Calculated properties

| formula | space group | functional | result | observed |
|---|---|---|---|---|
| intermetallic Ca8MgZn2 | C2/m, monoclinic | r2SCAN | saturation magnetization 0.004 T; spin polarization at EF 19 % | - |
| barium platinum lead hydride BaPtPbH2 | P63/mmc, hexagonal | r2SCAN | saturation magnetization 0.077 T; spin polarization at EF 18 % | - |
| AgV(SO4)2 | C2/m, monoclinic | r²SCAN+U | saturation magnetization 0.15 T | - |
| Lu2Ir2O7 | Fd-3m | r2SCAN | saturation magnetization 0.18 T; spin polarization at EF -93 % | - |
| FeNiPd4 | C2/m | r2SCAN | saturation magnetization 0.76 T; spin polarization at EF -68 % | - |
| strontium americium tantalum oxide Sr2AmTaO6 | P21/c, monoclinic | r2SCAN | saturation magnetization 0.48 T | - |
| lithium nickel palladium oxide LiNiPdO4 | Imma, orthorhombic | r²SCAN+U | saturation magnetization 0.16 T | - |
| intermetallic VCr4Al | P4/mmm, tetragonal | r2SCAN | saturation magnetization 0.40 T; spin polarization at EF 32 % | - |
| intermetallic HfCo7 | P4/mmm, tetragonal | r2SCAN | saturation magnetization 1.28 T; spin polarization at EF -77 % | HfCo7 (orthorhombic): saturation magnetisation 1.08 T |
| intermetallic FeNi3 | P-6m2, hexagonal | r2SCAN | saturation magnetization 1.33 T; spin polarization at EF -63 % | FeNi3 (fcc): saturation magnetisation 1.265 T (300 K) |
| iron aluminum boride Fe21Al2B6 | Fm-3m, cubic | r2SCAN | saturation magnetization 1.91 T; spin polarization at EF -28 % | - |
| intermetallic Fe2Ni8Cu | C2/m, monoclinic | r2SCAN | saturation magnetization 1.11 T; spin polarization at EF -66 % | - |
| intermetallic LaScGa | P4/nmm, tetragonal | r2SCAN | saturation magnetization 0.14 T; spin polarization at EF 65 % | - |
| intermetallic Ca8InSn2 | C2/m, monoclinic | r2SCAN | saturation magnetization 0.052 T; spin polarization at EF 20 % | - |
| copper indium fluoride Cu2InF8 | I422, tetragonal | r2SCAN | saturation magnetization 0.086 T; spin polarization at EF 100 % | - |
| intermetallic MnAu4 | Immm, orthorhombic | r2SCAN | saturation magnetization 0.58 T; spin polarization at EF 10 % | MnAu4 (I4/m): saturation moment per atom 0.83 μB (macroscopic magnetization) |
| yttrium iron germanide YFe3Ge2 | C2/m, monoclinic | r2SCAN | saturation magnetization 0.91 T; spin polarization at EF 0.0 % | - |
| Cs2RhBr2Cl4 | I4/mmm | r²SCAN+rVV10 | saturation magnetization 0.044 T; spin polarization at EF -100 % | - |
| Cs3Rb2NpF9 | P-3m1 | r²SCAN+U | saturation magnetization 0.092 T | - |
| Ni5SbAs | P4/mmm | r2SCAN | saturation magnetization 0.060 T; spin polarization at EF -5 % | - |
| YbU4N5 | R-3m | r2SCAN | saturation magnetization 0.031 T; spin polarization at EF -45 % | - |
| titanium niobium germanide Ti3Nb3Ge2 | R32, rhombohedral | r2SCAN | saturation magnetization 0.11 T; spin polarization at EF 6 % | - |
| intermetallic Ba2NiRh | R3m, rhombohedral | r²SCAN+rVV10 | saturation magnetization 0.058 T; spin polarization at EF 44 % | - |
| V3Fe5 | Cmmm | r2SCAN | saturation magnetization 0.83 T; spin polarization at EF 13 % | - |